formula & space group & system & theory & remark & result \\
\hline
calcium metagermanate wollastonite & - & Bi substituting for Ge ($\mathrm{Bi_{Ge}}$) (site 2 of 3), on 1 of 6 sublattice sites & GGA-PBEsol & - & total spin moment m$_s$ of the cell 1 μB; max. atomic spin moment m$_s$ 0.343 μB \\
PbFe$_2$HfO$_6$ & Amm2 & H substituting for O ($\mathrm{H_{O}}$) (next to 1 Fe and 1 Hf), with 16.7% hydrogen & r²SCAN & not the ground state & total spin moment m$_s$ of the cell 9 μB; max. atomic spin moment m$_s$ 3.798 μB \\
Cd$_3$HgZn$_2$S$_6$ & P3m1 & P substituting for S ($\mathrm{P_{S}}$) (site 5 of 6), on 1 of 18 sublattice sites & DD-r2SCANH & doubtful & total spin moment m$_s$ of the cell 0.000 μB; max. atomic spin moment m$_s$ 0.000 μB \\
SrTaNO2 & I4cm & C substituting for N, 1 in 8 & GGA-PBEsol & - & total spin moment m$_s$ of the cell 1 μB; max. atomic spin moment m$_s$ 0.357 μB \\
Al$_2$BP$_2$As & P3m1 & Si substituting for As ($\mathrm{Si_{As}}$) (next to 4 Al), on 1 of 8 sublattice sites & r²SCAN & doubtful: the moment doesn't fit the electron count, so bands are partly filled on this k-mesh & total spin moment m$_s$ of the cell 0.556 μB; max. atomic spin moment m$_s$ 0.141 μB \\
rock-salt SrO & Fm-3m & As substituting for O, 1 in 16 & optPBE-vdW & doubtful & total spin moment m$_s$ of the cell 0.999 μB \\
Ge$_4$SSe$_3$ & - & B substituting for Ge ($\mathrm{B_{Ge}}$) (site 3 of 4) in a sheet, on 1 of 16 sublattice sites & GGA-PBEsol & doubtful & total spin moment m$_s$ of the cell 0.500 μB; max. atomic spin moment m$_s$ 0.076 μB \\
wurtzite cadmium selenide & P6$_3$mc & Pd substituting for Cd ($\mathrm{Pd_{Cd}}$), on 1 of 18 sublattice sites & GGA-PBEsol & - & total spin moment m$_s$ of the cell 2 μB; max. atomic spin moment m$_s$ 0.729 μB \\
MgCd2S2Se & Imm2 & As substituting for Se, 1 in 5 & GGA-PBEsol & - & total spin moment m$_s$ of the cell 1 μB; max. atomic spin moment m$_s$ 0.307 μB \\
V2O5 & P-1 & Re substituting for V (5-fold site), 1 in 8 & GAM & - & total spin moment m$_s$ of the cell 2 μB; max. atomic spin moment m$_s$ 0.640 μB \\
theta-aluminum oxide & - & H substituting for O ($\mathrm{H_{O}}$) (site 1 of 3), with 8.33% hydrogen & LDA & - & total spin moment m$_s$ of the cell 1 μB; max. atomic spin moment m$_s$ 0.162 μB \\
ScAgTiS$_4$ & Imma & Sb substituting for Ti ($\mathrm{Sb_{Ti}}$), on 1 of 4 sublattice sites & r²SCAN & doubtful & total spin moment m$_s$ of the cell 0.121 μB; max. atomic spin moment m$_s$ 0.028 μB \\